Computed values

r2SCAN meta-GGA predicts that Rb2Mg3NpF12 (R-3m) has a net moment of 0.17 μB per atom.
r²SCAN+SOC gives tetragonal NiFe2Ti3 (P4/mmm) a magnetic anisotropy constant of -0.12 MJ/m³, a magnetic anisotropy energy of -0.029 meV per magnetic atom and a spin magnetisation of 0.15 T.
r²SCAN+U gives Ti3O5 (Cmc21) a nearest neighbours (Ti–O) of 1.83 Å.
r2SCAN meta-GGA gives cubic PtLaBa2O6 (Fm-3m) a permittivity at 633 nm (ε1) of 3.6 and a permittivity at 633 nm (ε2) of 0.75.
r2SCAN meta-GGA gives tetragonal Ru2ThSi2 (I4/mmm) a bulk modulus of 175 GPa.
r²SCAN+rVV10 gives triclinic Sr2Te2S5 (P-1) a bulk over shear modulus of 2.47, a longitudinal sound speed of 3.55 km/s, a transverse sound speed of 1.82 km/s, a mean sound speed of 2.04 km/s, a Debye temperature of 201 K and a minimum lattice thermal conductivity of 0.44 W/(m K).
r²SCAN+rVV10 shifted to the HSE06 gap predicts that monoclinic C18H14ClF3O2 (P21) has a refractive index at 589 nm (along b) of 1.59, a refractive index at 589 nm (at 15° from a) of 1.76 and a refractive index at 589 nm (at 11° from c) of 1.86.
r2SCAN meta-GGA predicts that tetragonal NiMgLaSi2 (I-4m2) has a plasma frequency of 3.68 eV, a rms Fermi velocity of 5.69 ×10⁵ m/s, a resistivity times mean free path of 21.0 ×10⁻¹⁶ Ω m², a lowest plasma frequency of 3.27 eV, a highest plasma frequency of 3.87 eV and a resistivity times mean free path along best axis of 20.1 ×10⁻¹⁶ Ω m².
r2SCAN meta-GGA gives monoclinic IrCr2V8 (C2/m) an interband ε2 (3 eV) of 28 and an interband ε2 (5 eV) of 9.0.
r²SCAN+rVV10 gives monoclinic Nb2Se3 (C2/m) a states at the Fermi level per eV per atom of its element (Nb 4d) of 0.29 and a states at the Fermi level per eV per atom of its element (Se 4p) of 0.064.
r²SCAN+U gives monoclinic V2HfO6 (C2/m) a sizes of spin moments (with spin-orbit coupling, V) of 0.73 μB.
r²SCAN+rVV10 gives orthorhombic MgHBr (Pbca) an energy above hull of 78 meV/atom, a cohesive energy of 2.79 eV/atom and a density of 3.14 g/cm³.
r2SCAN meta-GGA predicts that orthorhombic Pt2PdSc5 (Pbam) has a nearest neighbours (Sc–Pd) of 2.60 Å and a nearest neighbours (Sc–Pt) of 2.61 Å.
r2SCAN meta-GGA predicts that orthorhombic Ni4YLa3 (Pmm2) (remark: metallic, and in good metals electrons carry most of the heat) has a bulk over shear modulus of 3.71, a longitudinal sound speed of 3.40 km/s, a transverse sound speed of 1.51 km/s, a mean sound speed of 1.71 km/s, a Debye temperature of 181 K and a minimum lattice thermal conductivity of 0.45 W/(m K).
r²SCAN+U gives tetragonal U2BaNa2O7 (I4/mmm) a nearest neighbours (U–O) of 2.01 Å, a nearest neighbours (Na–O) of 2.33 Å and a nearest neighbours (Ba–O) of 2.95 Å.
r²SCAN+rVV10 predicts that monoclinic PaInTl2Te4 (P2/m) has a states at Fermi level with spin-orbit coupling of 0.37 per eV per atom.